{"compound": "AlYCaSiO6", "space_group": "Pc", "system": "(20-1) surface plane", "method": "DFT (r2SCAN)", "surface energy γ [J/m^2]": 1.5}
{"compound": "ordered Mg0.5Cd0.5Se", "space_group": "Pna2_1", "system": "(320) surface plane", "method": "DFT (r2SCAN)", "surface energy γ [J/m^2]": 0.4}